Relaxed structures from a DFT study of these cases:
- a regular C-C bond with added H and OH near the interface of SiO2 on the polar faces of 4H-SiC (model 4)
- a regular C-C bond near the interface of SiO2 on the polar faces of 4H-SiC (model 4)

They can include metastable forms and reference structures, such as a clean host or a free molecule. Learned potentials proposed many of the starting structures, and made any amorphous part.

A periodic cell (C92H10O63Si118, charge -2), relaxed in r2SCAN:
283
Lattice="11.0972 0 0 -0.4268 11.089 0 -0.2095 -0.4619 25.8273" pbc="T T T"
C 10.21 9.21 0.549
C 8.883 4.117 0.638
C 1.644 0.389 0.702
C 9.735 1.118 0.713
C 6.709 1.913 0.675
C 0.761 3.326 0.701
C 7.178 9.953 0.704
C 4.18 10.663 0.732
C 3.766 2.572 0.818
C 5.918 4.711 0.799
C 2.945 5.531 0.768
C -0.046 6.275 0.755
C 8.042 7.03 0.785
C 5.072 7.735 0.821
C 2.184 8.558 0.754
Si 6.314 0.148 1.258
Si 0.349 1.605 1.342
Si 8.447 2.368 1.295
Si 10.593 4.566 1.34
Si 1.679 6.785 1.302
Si 9.767 7.517 1.308
Si 0.804 9.743 1.307
Si 8.92 10.456 1.267
Si 3.348 0.839 1.373
Si 2.478 3.815 1.353
Si 7.625 5.301 1.368
Si 4.643 6.004 1.36
Si 6.769 8.232 1.396
Si 5.443 3.053 1.51
Si 3.841 8.97 1.511
C 6.348 0.13 3.19
C 0.363 1.599 3.225
C 8.468 2.349 3.204
C 2.489 3.814 3.247
C 10.602 4.557 3.228
C 1.662 6.792 3.211
C 9.763 7.525 3.209
C 0.795 9.726 3.206
C 8.912 10.462 3.181
C 3.354 0.848 3.257
C 5.475 3.061 3.34
C 7.622 5.294 3.252
C 4.654 6.019 3.256
C 6.774 8.254 3.267
C 3.809 8.989 3.339
Si 9.749 1.106 3.843
Si -0.054 6.292 3.848
Si 1.642 0.364 3.869
Si 6.777 1.834 3.889
Si 3.758 2.575 3.913
Si 0.782 3.325 3.872
Si 8.901 4.062 3.873
Si 5.923 4.8 3.912
Si 2.931 5.543 3.867
Si 8.061 7.024 3.875
Si 5.083 7.745 3.918
Si 2.075 8.501 3.884
Si 10.184 9.24 3.852
Si 7.2 9.986 3.851
Si 4.228 10.729 3.899
C 1.645 0.371 5.748
C 9.75 1.108 5.731
C 0.785 3.324 5.748
C 2.928 5.546 5.744
C -0.06 6.287 5.731
C 10.182 9.248 5.734
C 7.196 9.989 5.738
C 6.775 1.841 5.768
C 3.772 2.582 5.777
C 8.902 4.06 5.751
C 5.922 4.804 5.777
C 8.055 7.023 5.75
C 5.071 7.761 5.779
C 2.07 8.508 5.756
C 4.221 10.731 5.771
Si 11.034 -0.115 6.386
Si 8.053 0.614 6.406
Si 5.064 1.358 6.429
Si 2.066 2.1 6.407
Si 10.177 2.829 6.399
Si 7.202 3.567 6.415
Si 4.207 4.309 6.402
Si 1.217 5.052 6.378
Si 9.331 5.787 6.387
Si 6.345 6.531 6.409
Si 3.356 7.272 6.395
Si 0.362 8.013 6.386
Si 8.473 8.755 6.383
Si 5.495 9.496 6.417
Si 2.507 10.236 6.401
C -0.059 -0.106 8.268
C 8.051 0.615 8.286
C 5.063 1.358 8.313
C 2.071 2.113 8.284
C 10.175 2.83 8.289
C 7.2 3.569 8.298
C 4.21 4.307 8.271
C 1.217 5.054 8.252
C 9.323 5.788 8.267
C 6.333 6.538 8.276
C 3.356 7.274 8.267
C 0.36 8.017 8.267
C 8.467 8.758 8.262
C 5.49 9.502 8.307
C 2.509 10.242 8.28
Si 1.658 0.392 8.916
Si 9.748 1.102 8.94
Si 0.783 3.34 8.92
Si 8.905 4.067 8.94
Si 5.911 4.809 8.915
Si 2.931 5.54 8.886
Si -0.063 6.279 8.888
Si 8.036 7.027 8.893
Si 5.057 7.775 8.932
Si 2.082 8.511 8.896
Si 10.172 9.261 8.888
Si 7.201 9.99 8.946
Si 6.774 1.84 8.954
Si 3.783 2.591 8.952
Si 4.205 10.729 8.979
C 2.929 5.538 10.736
C 8.032 7.03 10.748
C 10.172 9.266 10.747
C 1.665 0.404 10.774
C 9.742 1.101 10.828
C 6.779 1.831 10.816
C 3.791 2.6 10.829
C 0.774 3.351 10.798
C 8.906 4.077 10.831
C 5.907 4.818 10.765
C -0.061 6.281 10.751
C 5.051 7.782 10.811
C 2.082 8.511 10.753
C 7.203 9.989 10.834
C 4.198 10.73 10.873
Si 1.66 6.774 11.347
Si 9.752 7.528 11.322
Si 0.799 9.758 11.336
Si 0.36 1.611 11.412
Si 2.499 3.821 11.418
Si 7.6 5.308 11.427
Si 4.626 6.037 11.397
Si 6.77 8.267 11.438
Si 6.34 0.125 11.517
Si 8.468 2.352 11.494
Si 5.524 3.089 11.492
Si 10.61 4.592 11.494
Si 3.757 8.998 11.52
Si 8.908 10.457 11.512
Si 3.362 0.903 11.568
C 9.752 7.526 13.132
C 5.749 3.146 13.244
C 1.679 6.752 13.179
C 0.782 9.744 13.151
C 0.335 1.608 13.26
C 2.419 3.871 13.287
C 7.618 5.364 13.301
C 4.616 6.02 13.264
C 6.784 8.262 13.326
C 6.363 0.125 13.409
C 3.253 0.757 13.431
C 8.534 2.359 13.394
C 10.613 4.628 13.495
C 3.748 8.94 13.456
C 8.927 10.422 13.53
H 3.188 3.176 13.632
Si 1.562 0.314 13.848
Si 8.121 7.055 13.822
Si 0.788 3.298 13.949
Si 5.891 4.787 13.864
Si 2.911 5.546 13.854
Si -0.001 6.498 13.923
Si 5.085 7.707 13.93
Si 1.908 8.456 13.908
Si 10.336 9.097 13.929
Si 9.773 1.124 13.984
Si 6.802 1.889 13.98
Si 8.853 4.135 13.997
Si 7.152 9.955 14.07
Si 4.198 10.762 14.164
H 4.517 2.313 14.422
C 4.052 1.387 14.721
C 0.377 8.025 15.149
O 8.463 7.016 15.444
O 1.2 0.23 15.468
O 5.699 4.898 15.513
O 2.828 5.492 15.499
O 9.951 1.279 15.634
O 7.029 1.93 15.63
O 0.885 2.954 15.589
O 8.636 4.37 15.639
O 5.423 7.493 15.55
O 6.907 9.851 15.734
O 4.283 10.069 15.7
O 3.401 1.543 15.966
H 3.022 2.43 15.998
Si 0.392 1.477 16.133
H 0.374 8.09 16.23
Si 8.487 5.763 16.471
Si 5.656 6.192 16.491
Si 5.553 10.039 16.656
Si 2.945 5.513 17.096
Si 6.745 1.784 17.192
O 7.085 6.02 17.305
O 9.819 5.764 17.394
O 6.156 0.326 17.495
O 4.354 6.254 17.481
O 5.651 2.895 17.615
O 1.499 6.112 17.565
O 0.558 1.434 17.725
O 3.236 4.09 17.837
O 5.16 9.073 17.941
O 8.025 1.863 18.233
Si 0.013 6.232 18.214
Si 4.515 3.426 18.604
O -0.308 7.786 18.578
Si 0.261 0.893 19.2
O 10.503 10.399 19.171
O 3.918 -0.304 19.367
O 3.805 2.273 19.446
Si 4.642 9.638 19.368
O 0.073 5.277 19.55
Si 0 8.97 19.628
O 5.367 4.332 19.684
O 10.163 1.823 19.801
Si 8.534 1.951 19.769
O 1.597 9.028 19.815
O 1.62 0.959 20.082
Si 3.241 0.951 20.119
O 5.877 10.225 20.183
O 7.92 3.372 20.327
O 2.295 6.497 20.267
O 4.068 8.414 20.286
Si 1.11 5.484 20.75
Si 2.56 8.051 20.668
O 8.097 0.78 20.831
Si 6.445 3.883 20.814
O 8.182 9.226 20.935
O 10.557 8.509 21.09
Si 7.1 10.401 21.164
O 1.817 4.168 21.387
O 5.835 2.585 21.567
O 3.691 1.045 21.698
O 8.594 6.729 21.725
Si 9.139 8.252 21.789
O 6.561 5.12 21.858
O 0.411 6.191 22.033
O 2.157 8.222 22.249
Si 4.591 2.138 22.471
Si 7.494 6.092 22.735
O 6.638 10.114 22.696
O 3.793 3.484 22.908
Si 2.457 4.358 22.881
Si 1.4 7.02 23.046
O 2.622 5.936 23.307
O 6.638 7.374 23.351
O 9.186 8.558 23.398
Si 6.271 8.941 23.752
O 5.211 1.536 23.857
O 8.234 5.171 23.889
O 4.659 9.046 23.943
O 7.656 2.546 24.044
O 2.972 -0.344 24.136
O 0.978 1.419 24.102
O 10.124 3.26 24.086
O 1.488 3.901 24.066
O -0.011 10.045 24.066
O 0.327 7.454 24.184
Si 10.371 8.672 24.512
Si 8.653 3.728 24.578
Si 1.472 -0.003 24.676
Si 0.474 2.84 24.685
Si 6.266 2.271 24.847
Si 3.474 9.627 24.868
O 7.062 9.407 25.084
O 5.734 3.832 25.204
O 2.459 8.327 25.188
H 9.531 0.662 25.44
H 2.771 5.078 25.506
H -0.261 5.795 25.488
H 7.789 6.576 25.522
H 3.621 2.123 25.552
H 4.81 7.28 25.556

A periodic cell (C92H10O63Si118, charge -1, net moment 1 μB), relaxed in r2SCAN:
283
Lattice="11.0972 0 0 -0.4268 11.089 0 -0.2095 -0.4619 25.8273" pbc="T T T"
C 10.212 9.212 0.55
C 8.885 4.117 0.64
C 1.645 0.39 0.704
C 9.738 1.12 0.714
C 6.711 1.914 0.68
C 0.762 3.326 0.704
C 7.178 9.958 0.693
C 4.181 10.663 0.735
C 3.769 2.572 0.822
C 5.92 4.712 0.803
C 2.946 5.531 0.771
C -0.044 6.276 0.756
C 8.045 7.03 0.785
C 5.072 7.734 0.82
C 2.184 8.558 0.757
Si 6.315 0.149 1.257
Si 0.351 1.605 1.342
Si 8.45 2.368 1.296
Si 10.594 4.566 1.339
Si 1.681 6.785 1.302
Si 9.77 7.518 1.306
Si 0.805 9.744 1.307
Si 8.921 10.457 1.262
Si 3.349 0.839 1.374
Si 2.48 3.814 1.353
Si 7.627 5.301 1.368
Si 4.644 6.004 1.36
Si 6.771 8.234 1.386
Si 5.445 3.054 1.512
Si 3.843 8.969 1.511
C 6.35 0.128 3.192
C 0.365 1.598 3.228
C 8.471 2.347 3.207
C 2.492 3.812 3.25
C 10.604 4.556 3.23
C 1.664 6.79 3.214
C 9.766 7.524 3.21
C 0.797 9.726 3.208
C 8.914 10.461 3.18
C 3.356 0.846 3.26
C 5.477 3.059 3.343
C 7.625 5.293 3.255
C 4.657 6.017 3.258
C 6.777 8.255 3.263
C 3.811 8.987 3.341
Si 9.752 1.104 3.841
Si -0.052 6.29 3.845
Si 10.186 9.239 3.849
Si 7.202 9.985 3.848
Si 1.644 0.363 3.868
Si 6.779 1.832 3.888
Si 3.76 2.573 3.913
Si 0.785 3.323 3.87
Si 8.904 4.061 3.871
Si 5.925 4.798 3.91
Si 2.934 5.541 3.865
Si 8.064 7.023 3.87
Si 5.086 7.744 3.914
Si 2.077 8.499 3.882
Si 4.23 10.727 3.897
C 9.754 1.104 5.734
C 2.932 5.542 5.747
C -0.057 6.284 5.732
C 10.185 9.245 5.736
C 7.199 9.986 5.74
C 1.649 0.368 5.752
C 6.778 1.837 5.772
C 3.776 2.578 5.781
C 0.788 3.32 5.751
C 8.905 4.056 5.752
C 5.925 4.8 5.779
C 8.058 7.021 5.75
C 5.075 7.759 5.78
C 2.073 8.505 5.758
C 4.223 10.728 5.775
Si 8.058 0.609 6.402
Si 5.067 1.354 6.427
Si 2.07 2.096 6.406
Si 10.18 2.825 6.395
Si 7.205 3.563 6.41
Si 4.21 4.304 6.4
Si 1.22 5.048 6.374
Si 9.334 5.783 6.381
Si 6.35 6.527 6.403
Si 3.36 7.268 6.389
Si 0.364 8.009 6.381
Si 8.477 8.752 6.379
Si 5.498 9.493 6.412
Si 2.51 10.233 6.398
Si 10.612 10.97 6.386
C -0.05 -0.11 8.276
C 8.058 0.609 8.289
C 5.067 1.352 8.32
C 2.075 2.107 8.291
C 10.178 2.824 8.29
C 7.204 3.563 8.298
C 4.213 4.3 8.277
C 1.22 5.047 8.253
C 9.327 5.782 8.267
C 6.339 6.53 8.274
C 3.36 7.269 8.266
C 0.363 8.011 8.268
C 8.473 8.753 8.265
C 5.494 9.497 8.311
C 2.512 10.236 8.285
Si 1.666 0.388 8.918
Si 9.755 1.098 8.938
Si 6.781 1.836 8.947
Si 0.784 3.335 8.916
Si 8.909 4.061 8.934
Si 5.917 4.801 8.909
Si 2.933 5.534 8.878
Si -0.06 6.272 8.882
Si 8.042 7.021 8.886
Si 5.063 7.765 8.918
Si 2.083 8.503 8.887
Si 10.178 9.256 8.886
Si 7.208 9.984 8.94
Si 3.785 2.584 8.953
Si 4.208 10.722 8.971
C 2.931 5.531 10.731
C -0.058 6.273 10.749
C 8.039 7.022 10.745
C 1.68 0.399 10.794
C 9.752 1.094 10.834
C 6.787 1.825 10.817
C 3.794 2.594 10.846
C 0.774 3.343 10.798
C 8.909 4.068 10.831
C 5.913 4.807 10.764
C 5.059 7.766 10.802
C 2.082 8.5 10.752
C 10.182 9.26 10.752
C 7.21 9.982 10.836
C 4.201 10.717 10.887
Si 1.66 6.762 11.342
Si 9.757 7.52 11.318
Si 0.806 9.75 11.341
Si 0.368 1.607 11.418
Si 2.491 3.823 11.416
Si 7.606 5.301 11.421
Si 4.628 6.021 11.386
Si 6.778 8.255 11.427
Si 6.354 0.122 11.501
Si 8.48 2.345 11.492
Si 5.534 3.085 11.49
Si 10.609 4.585 11.489
Si 3.761 8.964 11.482
Si 8.917 10.451 11.509
Si 3.375 0.9 11.558
C 9.757 7.522 13.13
C 5.762 3.136 13.247
C 1.675 6.744 13.178
C 0.801 9.74 13.164
C 0.366 1.598 13.272
C 2.39 3.887 13.274
C 7.618 5.357 13.296
C 4.613 6 13.255
C 6.789 8.249 13.318
C 6.356 0.112 13.407
C 8.547 2.345 13.399
C 3.749 8.88 13.426
C 3.324 0.733 13.546
C 10.601 4.624 13.49
C 8.934 10.414 13.534
H 3.152 3.2 13.655
Si 8.129 7.044 13.818
Si 1.557 0.293 13.891
Si 5.896 4.782 13.863
Si 2.904 5.541 13.858
Si -0.007 6.483 13.921
Si 5.105 7.664 13.912
Si 1.891 8.427 13.918
Si 10.338 9.087 13.933
Si 9.79 1.111 13.997
Si 6.819 1.888 13.976
Si 0.774 3.308 13.962
Si 8.849 4.132 14.001
Si 4.225 10.593 14.012
Si 7.162 9.937 14.064
H 4.525 2.443 14.379
C 3.798 1.675 14.602
C 0.372 8.011 15.154
O 8.459 7.012 15.439
O 1.211 0.248 15.504
O 5.688 4.901 15.509
O 2.828 5.485 15.501
O 5.387 7.501 15.542
O 9.953 1.256 15.646
O 6.975 1.933 15.633
O 0.825 2.985 15.596
O 8.616 4.366 15.639
O 4.297 10.333 15.634
O 6.876 9.832 15.717
O 3.31 1.629 15.876
Si 0.39 1.505 16.158
H 0.362 8.072 16.235
H 3.847 2.256 16.378
Si 8.475 5.761 16.473
Si 5.636 6.198 16.49
Si 5.536 10.093 16.63
Si 2.922 5.516 17.102
Si 6.726 1.812 17.207
O 7.067 6.029 17.296
O 9.802 5.757 17.396
O 6.229 0.323 17.525
O 4.337 6.258 17.477
O 5.491 2.817 17.556
O 1.475 6.117 17.55
O 0.556 1.455 17.747
O 5.018 9.116 17.849
O 3.215 4.111 17.876
Si -0.005 6.229 18.221
O 7.972 1.997 18.251
O -0.328 7.785 18.573
Si 4.484 3.443 18.65
Si 0.245 0.891 19.214
O 10.49 10.399 19.16
Si 4.606 9.641 19.334
O 3.927 -0.258 19.385
O 3.76 2.314 19.508
O 0.061 5.27 19.55
Si -0.014 8.97 19.622
O 5.432 4.318 19.652
O 10.134 1.81 19.802
Si 8.513 1.977 19.791
O 1.586 9.036 19.79
O 1.598 0.953 20.107
O 5.914 10.13 20.094
Si 3.218 0.966 20.161
O 2.273 6.497 20.249
O 4.04 8.413 20.243
O 7.945 3.39 20.402
Si 2.538 8.051 20.649
O 8.029 0.778 20.789
Si 6.456 3.89 20.848
Si 1.099 5.48 20.752
O 8.214 9.25 20.934
O 10.564 8.5 21.087
Si 7.083 10.379 21.128
O 1.818 4.171 21.389
O 5.812 2.595 21.57
O 3.676 1.048 21.732
O 8.581 6.739 21.724
Si 9.144 8.256 21.793
O 6.538 5.138 21.873
O 0.404 6.19 22.034
O 2.147 8.225 22.23
Si 4.581 2.146 22.494
Si 7.489 6.103 22.746
O 6.595 10.1 22.652
O 3.785 3.492 22.925
Si 2.451 4.368 22.888
Si 1.396 7.026 23.041
O 2.621 5.948 23.301
O 6.637 7.38 23.366
O 9.186 8.562 23.4
Si 6.259 8.948 23.745
O 5.212 1.538 23.868
O 8.236 5.173 23.887
O 4.649 9.041 23.945
O 7.655 2.549 24.042
O 2.971 -0.343 24.138
O 0.99 1.428 24.103
O 10.123 3.256 24.087
O 1.477 3.919 24.071
O -0.016 10.055 24.068
O 0.328 7.462 24.181
Si 10.372 8.678 24.513
Si 8.653 3.729 24.577
Si 1.473 0.002 24.678
Si 0.474 2.844 24.687
Si 6.27 2.273 24.854
Si 3.47 9.627 24.872
O 7.052 9.442 25.069
O 5.738 3.833 25.209
O 2.457 8.328 25.192
H 9.534 0.665 25.442
H 2.774 5.078 25.508
H -0.257 5.796 25.489
H 7.795 6.572 25.522
H 3.623 2.122 25.556
H 4.807 7.279 25.555

A periodic cell (C92H10O63Si118, charge -1, net moment 1 μB), relaxed in r2SCAN:
283
Lattice="11.0972 0 0 -0.4268 11.089 0 -0.2095 -0.4619 25.8273" pbc="T T T"
C 8.882 4.11 0.643
C 10.214 9.205 0.557
C 1.642 0.385 0.704
C 9.736 1.115 0.712
C 6.709 1.908 0.684
C 0.76 3.322 0.702
C 7.172 9.957 0.684
C 4.177 10.659 0.734
C 3.767 2.569 0.821
C 5.92 4.707 0.802
C 2.944 5.527 0.77
C -0.045 6.271 0.757
C 8.046 7.025 0.786
C 5.069 7.73 0.818
C 2.179 8.553 0.763
Si 6.312 0.145 1.258
Si 0.349 1.602 1.341
Si 8.448 2.363 1.297
Si 10.593 4.561 1.339
Si 1.679 6.78 1.304
Si 9.77 7.512 1.311
Si 0.803 9.741 1.314
Si 8.919 10.452 1.256
Si 3.346 0.836 1.371
Si 2.478 3.811 1.352
Si 7.626 5.297 1.369
Si 4.643 5.999 1.357
Si 6.77 8.231 1.379
Si 5.443 3.05 1.513
Si 3.84 8.964 1.51
C 6.35 0.126 3.19
C 0.366 1.596 3.227
C 8.473 2.345 3.206
C 2.492 3.81 3.249
C 10.606 4.553 3.23
C 1.665 6.787 3.215
C 9.769 7.519 3.214
C 0.798 9.724 3.212
C 8.915 10.458 3.176
C 3.356 0.844 3.258
C 5.478 3.057 3.343
C 7.627 5.29 3.256
C 4.658 6.013 3.256
C 6.779 8.252 3.259
C 3.813 8.983 3.34
Si 9.754 1.102 3.839
Si -0.049 6.287 3.848
Si 10.188 9.236 3.848
Si 7.205 9.983 3.843
Si 1.645 0.362 3.867
Si 6.782 1.831 3.884
Si 3.761 2.571 3.911
Si 0.787 3.322 3.87
Si 8.907 4.058 3.872
Si 5.927 4.795 3.91
Si 2.936 5.538 3.866
Si 8.066 7.02 3.871
Si 5.089 7.739 3.909
Si 2.079 8.496 3.882
Si 4.23 10.725 3.892
C 1.651 0.368 5.75
C 9.758 1.104 5.733
C 2.937 5.541 5.749
C -0.051 6.281 5.737
C 10.19 9.242 5.735
C 7.206 9.985 5.734
C 6.785 1.838 5.766
C 3.78 2.577 5.78
C 0.793 3.319 5.751
C 8.912 4.055 5.755
C 5.93 4.798 5.78
C 8.062 7.018 5.753
C 5.08 7.753 5.775
C 2.077 8.503 5.757
C 4.227 10.726 5.767
Si 8.062 0.611 6.398
Si 5.076 1.353 6.415
Si 2.074 2.096 6.404
Si 10.189 2.824 6.399
Si 7.213 3.564 6.41
Si 4.216 4.304 6.4
Si 1.227 5.045 6.382
Si 9.341 5.782 6.386
Si 6.355 6.523 6.404
Si 3.364 7.267 6.39
Si 0.37 8.006 6.384
Si 8.482 8.75 6.377
Si 5.505 9.489 6.396
Si 2.512 10.231 6.391
Si 10.613 10.967 6.38
C -0.054 -0.114 8.266
C 8.063 0.614 8.287
C 5.084 1.351 8.303
C 2.082 2.106 8.287
C 10.194 2.825 8.296
C 7.219 3.567 8.301
C 4.223 4.3 8.278
C 1.232 5.044 8.263
C 9.339 5.782 8.274
C 6.346 6.527 8.279
C 3.366 7.271 8.268
C 0.372 8.008 8.272
C 8.48 8.752 8.263
C 5.505 9.492 8.283
C 2.515 10.238 8.275
Si 1.656 0.387 8.901
Si 9.761 1.1 8.936
Si 6.791 1.845 8.941
Si 3.796 2.577 8.934
Si 0.803 3.333 8.94
Si 8.928 4.06 8.943
Si 5.927 4.798 8.91
Si 2.944 5.537 8.891
Si -0.046 6.267 8.895
Si 8.052 7.021 8.885
Si 5.07 7.77 8.908
Si 2.089 8.509 8.892
Si 10.187 9.252 8.886
Si 7.21 9.985 8.921
Si 4.223 10.714 8.934
C 2.955 5.543 10.743
C 8.05 7.026 10.747
C 1.652 0.4 10.763
C 9.754 1.093 10.831
C 6.798 1.851 10.829
C 3.805 2.566 10.812
C 0.81 3.341 10.829
C 8.939 4.069 10.847
C 5.93 4.801 10.781
C -0.039 6.267 10.764
C 5.072 7.778 10.79
C 2.086 8.517 10.761
C 10.189 9.255 10.752
C 7.207 9.991 10.812
C 4.223 10.704 10.828
Si 9.776 7.514 11.324
Si 3.358 0.851 11.438
Si 0.363 1.622 11.441
Si 7.633 5.305 11.411
Si 4.647 6.045 11.388
Si 1.676 6.773 11.351
Si 6.786 8.267 11.415
Si 0.804 9.767 11.362
Si 6.355 0.133 11.474
Si 8.503 2.345 11.495
Si 5.506 3.082 11.454
Si 2.549 3.834 11.471
Si 10.654 4.576 11.531
Si 3.773 8.978 11.472
Si 8.911 10.441 11.484
C 9.775 7.509 13.136
C 2.758 4.02 13.229
C 4.69 6.118 13.247
C 1.689 6.81 13.179
C 0.793 9.809 13.2
C 3.32 0.73 13.323
C 0.282 1.589 13.297
C 5.649 3.124 13.342
C 7.621 5.34 13.29
C 6.81 8.276 13.305
C 6.346 0.143 13.382
C 8.526 2.349 13.43
C 3.76 8.947 13.441
C 10.622 4.624 13.534
C 8.893 10.374 13.457
H 3.562 1.705 13.719
H 4.646 2.901 13.683
Si 2.991 5.672 13.838
Si 8.137 7.053 13.811
Si 1.591 0.405 13.899
Si 5.903 4.872 13.879
Si 0.027 6.492 13.948
Si 5.139 7.748 13.917
Si 1.882 8.485 13.936
Si 10.332 9.098 13.922
Si 9.744 1.012 13.981
Si 6.83 1.871 14.021
Si 8.86 4.142 14.029
Si 7.142 9.953 14.039
Si 4.194 10.679 13.968
Si 0.573 3.207 14.248
C 2.332 3.277 14.36
C 0.369 8.045 15.166
H 3.947 3.485 15.444
O 8.447 7.019 15.433
O 1.4 0.488 15.545
O 3.108 2.999 15.468
O 5.652 4.953 15.519
O 2.88 5.712 15.495
O 5.41 7.56 15.544
O 9.885 0.793 15.631
O 4.25 10.622 15.614
O 6.953 1.933 15.662
O 8.556 4.381 15.651
O 6.788 9.89 15.682
O 0.114 2.92 15.823
Si 0.194 1.354 16.244
H 0.351 8.101 16.247
Si 8.462 5.781 16.483
Si 5.629 6.267 16.507
Si 5.463 10.208 16.604
Si 2.925 5.621 17.107
Si 6.71 1.858 17.249
O 7.058 6.066 17.302
O 9.795 5.768 17.391
O 1.455 6.185 17.541
O 4.348 6.35 17.504
O 6.225 0.366 17.575
O 5.506 2.887 17.583
O 0.407 1.24 17.812
O 4.89 9.195 17.766
O 3.2 4.236 17.922
Si -0.017 6.229 18.233
O 7.988 2.027 18.259
Si 4.438 3.474 18.642
O -0.384 7.763 18.64
Si 0.17 0.83 19.33
Si 4.576 9.641 19.301
O 10.393 10.351 19.344
O 3.923 -0.244 19.439
O 3.695 2.319 19.459
O 0.078 5.234 19.534
O 5.372 4.324 19.69
Si -0.054 8.926 19.708
Si 8.474 1.981 19.82
O 1.55 9.024 19.805
O 10.094 1.803 19.9
O 5.949 10.013 20.017
O 1.564 0.938 20.145
Si 3.184 0.989 20.171
O 2.266 6.483 20.237
O 4.015 8.399 20.192
O 7.901 3.392 20.424
Si 2.526 8.037 20.637
Si 1.112 5.447 20.742
O 7.942 0.76 20.767
Si 6.409 3.892 20.865
O 8.237 9.253 20.972
Si 7.056 10.339 21.101
O 10.569 8.43 21.177
O 1.853 4.151 21.385
O 5.784 2.587 21.581
O 3.634 1.086 21.742
O 8.544 6.726 21.749
Si 9.124 8.233 21.842
O 6.496 5.13 21.902
O 0.414 6.14 22.032
O 2.148 8.203 22.221
Si 4.562 2.148 22.518
O 6.533 10.067 22.616
Si 7.455 6.088 22.77
Si 2.451 4.365 22.897
O 3.788 3.497 22.976
Si 1.389 7.008 23.03
O 2.621 5.943 23.311
O 6.61 7.367 23.393
O 9.154 8.539 23.447
Si 6.229 8.939 23.742
O 5.203 1.522 23.879
O 8.214 5.158 23.901
O 4.621 9.022 23.945
O 7.65 2.531 24.045
O 2.959 -0.348 24.135
O 0.979 1.421 24.102
O 10.111 3.245 24.088
O 1.457 3.919 24.064
O -0.029 10.045 24.069
O 0.319 7.451 24.165
Si 10.369 8.666 24.524
Si 8.643 3.716 24.581
Si 1.461 -0.005 24.676
Si 0.465 2.839 24.685
Si 6.266 2.261 24.858
Si 3.454 9.623 24.873
O 7.02 9.468 25.056
O 5.741 3.825 25.21
O 2.438 8.328 25.197
H 9.532 0.665 25.44
H 2.77 5.076 25.507
H -0.258 5.792 25.49
H 7.802 6.566 25.523
H 3.621 2.12 25.555
H 4.801 7.274 25.553
